Calculated properties

When a (010)-oriented Ru2PtCuAl2 surface (space group Cmmm) (12.6 Å thick film) is calculated with HISS+SOC, the work function is 4.90 eV.
When a (110)-oriented TiNb2Sn surface (space group F-43m) (9.3 Å thick film) is calculated with HSE06 hybrid DFT, the work function is 4.33 eV.
When a (010)-oriented slab of Pt2B (roughly 8 Å in thickness, outermost Pt sites occupied by Pd) is calculated with HSE06 hybrid DFT (remark: doubtful), the work function is 4.50 eV.
We ran HISS on a (101)-oriented slab of Ta3B2 (roughly 9 Å in thickness, outermost Ta sites occupied by Nb) and found that its work function is 3.76 eV.